First-principles data

According to HSE06, trigonal SrAlSnH in P3m1 has a theoretical direct band gap of 1.65 eV.
At the HSE06+D3 level, w-AlN shows a magnetization M of 0.0 Bohr magnetons per atom.